Q: What does r2SCAN+rVV10 give for the band of the Si-O stretch of OH bonded to Hf and Si (one mode per cell) at the reacting site before the step O-HfCl3* + H2O2 → O-HfCl2(OOH)* + HCl (earlier: HfCl4 binds at O-H and loses Cl as HCl) on low-cristobalite SiO₂(101) (single-silanol coverage: 4.9 nm⁻²) (cell area 1.6 nm²) (remark: such values missed their lab check in r2SCAN+rVV10; less sure, as it couples to atoms that were held)?
A: The ω_harm is 829 cm^-1 and the harmonic frequency of the deuterated isotopologue (D replacing H) is 809 cm^-1.